Calculated properties

According to r2SCAN, the (100) surface of TiPd3 (I4/mmm) (9.7 Å film) has a ⟨d_NN⟩ of 2.666 Å, a z_max − z_min of the slab's atomic positions of 7.861 Å and a minimum atomic pair distance r_min of 2.597 Å. According to r2SCAN, the (100) facet of Zr-Pt-Cu compound Zr4PtCu (I422) (6.6 Å film) has a ⟨d_NN⟩ of 2.715 Å, a z_max − z_min of the slab's atomic positions of 4.881 Å and a minimum atomic pair distance r_min of 2.641 Å. According to HSE06, the (010) surface of HfSn2GeO8 (Cmmm) (10.0 Å film) has a ⟨d_NN⟩ of 1.927 Å, a z_max − z_min of the slab's atomic positions of 9.300 Å and a minimum atomic pair distance r_min of 1.799 Å. According to PBEsol, a (11-20) film of YNi2Ga (about 12 Å thick (on the ordered crystal's own axes), with In for the outermost Ga) has a ⟨d_NN⟩ of 2.474 Å, a thickness t measured between outermost atomic centres of 10.88 Å and a minimum distance d_min from a substitution site to any atom in the rest of the slab of 2.525 Å. At the r2SCAN level, the (10-11) surface of Hf2Zr3N4 (P-3m1) (8.2 Å film) shows a ⟨d_NN⟩ of 2.175 Å, a z_max − z_min of the slab's atomic positions of 7.346 Å and a minimum atomic pair distance r_min of 2.024 Å. According to r2SCAN, the (110) facet of Mg-La-Y compound MgLa2Y (P4mm) (5.2 Å film) has a ⟨d_NN⟩ of 3.277 Å, a z_max − z_min of the slab's atomic positions of 2.663 Å and a minimum atomic pair distance r_min of 3.158 Å. According to r2SCAN, the (100) facet of zinc silicate (Zn2SiO4) (I-42m) (9.4 Å film) has a ⟨d_NN⟩ of 1.705 Å, a z_max − z_min of the slab's atomic positions of 9.074 Å and a minimum atomic pair distance r_min of 1.596 Å. At the HSE06 level, the (010) facet of potassium chloride (KCl2) (C2/m) (4.3 Å film) shows a ⟨d_NN⟩ of 2.609 Å, a z_max − z_min of the slab's atomic positions of 2.461 Å and a minimum atomic pair distance r_min of 2.019 Å. At the HSE06 level, the (10-10) surface of Cs3ClBr2 (P-3m1) (8.7 Å film) shows a ⟨d_NN⟩ of 3.371 Å, a z_max − z_min of the slab's atomic positions of 7.146 Å and a minimum atomic pair distance r_min of 3.250 Å. At the r2SCAN level, the (010) facet of Ca-Ni-Al compound CaNiAl (Pbcm) (7.5 Å film) shows a ⟨d_NN⟩ of 2.552 Å, a z_max − z_min of the slab's atomic positions of 6.517 Å and a minimum atomic pair distance r_min of 2.318 Å. At the PBEsol level, the B2 GdAl(110) surface (Pm-3m) (7.6 Å film) shows a ⟨d_NN⟩ of 3.100 Å, a z_max − z_min of the slab's atomic positions of 5.197 Å and a minimum atomic pair distance r_min of 3.096 Å. According to r2SCAN, the (110) surface of AgCu4 (I4/mmm) (7.5 Å film) has a ⟨d_NN⟩ of 2.482 Å, a z_max − z_min of the slab's atomic positions of 6.120 Å and a minimum atomic pair distance r_min of 2.416 Å.